Simulation summary

crystal & symmetry & system & method & remark & result \\
\hline
bct Sn & I4/mmm, No. 139 & (001) surface plane, 21.9 Å thick film & MGGAC & - & near-Fermi-level density of states (DOS, window half-width ≈ 0.2 eV) 0.487 states/eV per atom \\
ZrS & P4/nmm & O substituting for S, 1 in 16 & r²SCAN & - & energy of substitution -0.86 eV \\
Ca$_{3}$Mg$_{2}$Ag intermetallic & C2/m, No. 12 & - & PBEsol & - & near-Fermi-level density of states (DOS, window half-width ≈ 0.4 eV) 0.780 states/eV per atom \\
chalcopyrite CuBSe2 & I-42d & (110) surface, 5.6 Å film & HSE06 & - & theoretical E$_{g}$ 1.90 eV \\
In$_{2}$Ga$_{2}$N$_{3}$As & R3m, No. 160 & - & mBEEF & - & near-Fermi-level density of states (DOS, window half-width ≈ 0.2 eV) 0.064 states/eV per atom \\
Sc$_{5}$PtIn$_{4}$ intermetallic & P4/mmm, No. 123 & - & PET-OMat-S (machine-learned potential) & - & c$_{44}$ 53.47 GPa; Voigt-Reuss-Hill Poisson ratio ν$_{VRH}$ 0.274; v$_{L}$ (polycrystal) 4.317 km s⁻¹; polycrystalline transverse sound velocity 2.409 km s⁻¹; elastic-constant Debye temperature T$_{D}$ 285.9 K \\
niobium nickel arsenide NbNiAs & - & (100)-oriented slab, ~9 Å thick, outermost As replaced by P & PBEsol & - & near-Fermi-level density of states (DOS, window half-width ≈ 0.2 eV) 0.580 states/eV per atom \\
Ti2Al3Pt3 & Pmmn & - & r²SCAN+D3(BJ) & - & V/N 15.0 A^3/atom \\
UPt$_{3}$ intermetallic & P6$_{3}$/mmc, No. 194 & (0001) surface plane, 5.0 Å thick film & PBEsol+SOC & doubtful & magnetic moment 0.26 μB/atom \\
BaAg$_{2}$BSe$_{4}$ & I$\bar{4}$2m, No. 121 & (100) surface plane, 6.8 Å thick film & LDA & doubtful: it includes the strain energy of another functional's geometry & E$_{surf}$ 0.57 J m⁻² \\
titanium cobalt nickel silicide TiCoNi$_{2}$Si$_{2}$ & P2$_{1}$/m, No. 11 & (100) surface plane, 11.4 Å thick film & r²SCAN & - & near-Fermi-level density of states (DOS, window half-width ≈ 0.2 eV) 0.754 states/eV per atom \\
Au4In2Sb & R-3m & (11-20) surface, 3.6 Å film & HSE12 & - & work function 4.45 eV \\